Within transition-state theory on r2SCAN+rVV10, a single Au adatom on Ru(0001) under 1.5% of biaxial tension (remark: not checked against measurements; the program warned about an electronic state; only a scale, as the barrier is under 3 kT) is found to have a rate constant k_hop(250 °C) per path, easiest direction of 7.8e+10 s⁻¹ and a rate constant k_hop(400 °C) per path, easiest direction of 1.4e+11 s⁻¹.

Within r2SCAN+rVV10, the etch step (*O)3SiF + HF(g) + H2O(g) → (*O)2SiF2 + *OH + H2O(g) (HF breaking the Si-O back bond, with H2O as the proton's relay; biaxially strained by +2%) on α-cristobalite SiO2(101) with 4.9 single silanols per nm² (1.70 nm² cell) (remark: charges from the smooth valence density) is found to have a partial charge (Bader) on the reacting silicon at the transition state of 3.28 e and a partial charge (Bader) on the reacting fluorine at the transition state of -0.84 e.